When Cd2AlTaO6 in R3, #146 is calculated with HSE, the calculated direct gap Eg^dir is 4.68 eV.